Simulation summary

1. Hf₂O₈TiZr in #82: PBE (remark: doubtful: it includes the strain energy of another functional's geometry) excess enthalpy over a mechanical mixture of I-42m Hf₃TiO₈ and I-42m Zr₃TiO₈ 1.112 meV per atom
2. HfZr2TiO8 in I-4: LDA excess enthalpy over a mechanical mixture of I-42m Hf₃TiO₈ and I-42m Zr₃TiO₈ 0.682 meV per atom